First-principles data

compound	system	functional	remark	O 1s binding energy shift in the initial-state approximation, relative to the O mean in the pristine film [eV]	initial-state oxygen 1s core-electron binding energy minus that of the same atom without the defect [eV]
amorphous InGaZnO4 (cooled at 3 K/ps)	O atom (bonded to 3 In; 3.20 Å from the defect) at an O vacancy (charge 0; the missing O was bonded to 1 In and 2 Ga; nearest metals Ga at 1.5 Å, Ga at 1.7 Å, In at 2.4 Å, In at 3.2 Å and Ga at 3.6 Å)	DFT (r2SCAN)	not checked against measurements; a learned potential made the glass; with the core hole its sign may differ	-0.55	0.15